Calculated properties

At the HSE06 level, K2CdSiTe4 (I-42m, No. 121) ((110) biaxial strain, ε = +2%) shows a calculated direct band gap of 1.968 eV, an E_strained − E_unstrained of 3.443 meV/atom and a half-trace of the in-plane stress tensor (compression negative) of 0.790 GPa.

At the HSEsol level, AlB2As3 (P6_3mc, No. 186) shows a calculated direct band gap of 1.266 eV.

At the rSCAN level, Mg2Sc2S3Te2 (P-3m1, No. 164) shows a calculated direct band gap of 2.181 eV.

According to DD-RSH-CAM, RbMgCuTe2 (I-4m2, No. 119) ([110] axis strained by +3%, remaining dimensions unchanged) has a calculated direct band gap of 3.050 eV.

According to DD-PBE0, SrCaSn2O6 (P4/mmm) has a calculated direct band gap of 3.940 eV and a median optical transition energy of 11.18 eV.

At the HSE06+D3(BJ) level, C8H9NSe (P-1) (at 0.5 GPa) shows a calculated direct band gap of 3.009 eV.

According to HSE06, Fr3KBr4 (Cmmm) (+1.5% uniaxial strain along [010]) has a calculated direct band gap of 4.947 eV, an E_strained − E_unstrained of 0.705 meV/atom and a σ_uniaxial (tensile > 0) of 0.328 GPa.

At the PBEsol+D3 level, CaSnO3 (R-3, No. 148) shows a calculated direct band gap of 3.450 eV.

According to HSE06, AlBAs2 (R3m, No. 160) has a calculated direct band gap of 1.425 eV.

At the mBJ level, CdZrF6 (P-31c) (-1.5% biaxial strain in the (0001) plane) shows a calculated direct band gap of 7.888 eV.

At the HSE06 level, Sn2Cd3Se4Te (Imm2, No. 44) shows a calculated direct band gap of 1.162 eV.

According to r²SCANh, BaPdO3 (P63mc) has a calculated direct band gap of 3.137 eV.

According to GW (G0W0@r²SCAN), Sc2In2GaN5 (R3m, No. 160) has a calculated direct band gap of 2.343 eV.

At the BLYP level, Y2Ga4ScAlN8 (Amm2, No. 38) (-2% [001] uniaxial strain) shows a calculated direct band gap of 1.933 eV.

At the DSH level, AgHgSI (Pmma, No. 51) shows a calculated direct band gap of 2.725 eV.

According to HSE12s, Y2Si2O7 (Fd-3m, No. 227) ([110] axis strained by +1%, remaining dimensions unchanged) has a calculated direct band gap of 7.128 eV.